Computed values

| Crystal | Symmetry | System | Theory | Remark | θD from the mean sound velocity [K] | lab value |
|---|---|---|---|---|---|---|
| Al2In6P2Sb5As | Cm, monoclinic | - | PET-OMAD-S (machine-learned potential) | - | 224.3 | - |
| BaNiGe2 | Cmcm | - | PBEsol | - | 282.8 | - |
| VPO5 | P4/nmm, tetragonal | started as P4/n | PBEsol | - | 463.4 | - |
| IrPd2 | I4/mmm, tetragonal | - | r²SCAN | - | 330.7 | - |
| Co3P2O8 | P-1, triclinic | - | PBEsol | - | 421.0 | - |
| SrBa2YTe4 | P2/m, monoclinic | on the lattice of SrCa2YTe4 | r²SCAN | - | 229.4 | - |
| VCuSn2 | P4/mmm, tetragonal | - | N12 | not the ground state; doubtful | 208.2 | - |
| NiIrPt4Al8 | P2/m | - | r²SCAN | - | 392.7 | - |
| Y4SnSbS2 | P2/m, monoclinic | - | r²SCAN | - | 319.7 | - |
| YLiGa | C2/m | - | r²SCAN | - | 286.9 | - |
| GeS2 | P3121, trigonal | - | PBEsol | - | 204.8 | GeS2 (amorphous): Debye temperature = 170 K (low-temperature limit) |
| RePd2Co | I4/mmm | - | r²SCAN | - | 398.1 | - |